First-principles data

low-density a-InGaZnO4 (ρ = 5.24 g/cm³), O atom (bonded to 2 In, 1 Ga and 1 Zn; 2.60 Å from the defect) at an O vacancy holding two H (charge 0; as two H on metals; the missing O was bonded to 2 In and 2 Zn; nearest metals Zn at 2.1 Å, In at 2.2 Å, Zn at 2.6 Å, In at 3.2 Å and Ga at 3.4 Å) | LAK on r2SCAN geometries (remark: such values missed their lab check; a learned potential made the glass; includes a lasting rearrangement of the glass) | electric quadrupole coupling constant C_Q of the O-17 nucleus: -1.26 MHz